formula  space group  method  G [GPa]  E-modulus [GPa]  expt.
monoclinic InB3O6  C2, monoclinic  r2SCAN  22  61  -
triclinic Ba7ZnW8O32  P1, triclinic  r2SCAN  23  60  -
trigonal LiTi2Ir3  P-3m1, trigonal  r2SCAN  114  292  -
orthorhombic LiInTeSe  I212121, orthorhombic  r2SCAN+rVV10  13  35  -
tetragonal MgPtIn4  I4/mcm, tetragonal  r2SCAN+rVV10  30  80  -
Ba4TiRu3O12  R-3m  r2SCAN  58  152  -
tetragonal Ca3Al2O6  I4/mmm, tetragonal  r2SCAN+rVV10  81  207  Ca3Al2O6 (Pa-3): Young's modulus = 145 GPa
Sc5Sb4Se  I4/m  r2SCAN+rVV10  46  115  -